r²SCAN gives Pt<sub>3</sub>Ni<sub>3</sub>Si<sub>2</sub> (space group Pmmm, No. 47) an electronic density of states near the Fermi level (within about 0.2 eV) of 0.433 states/eV per atom.
PBE+D3(BJ) predicts that InGaAsSb (space group R3m) (-2% uniaxial strain along [0001]) has an electronic density of states near the Fermi level (within about 0.2 eV) of 0.097 states/eV per atom.